DFT results

When Al₃FeN₄ [P6₃mc] (temperature: 300) is calculated with Boltzmann equation in r2SCAN (remark: without scattering by spins), the average lattice thermal conductivity at 300 K from the Boltzmann transport equation with r2SCAN is 118.37 W/mK, the smallest principal value of the lattice thermal conductivity tensor at 300 K from the Boltzmann transport equation with r²SCAN is 117.01 W/mK and the lattice thermal conductivity anisotropy ratio κ_max/κ_min at 300 K (BTE, r2SCAN) is 1.03.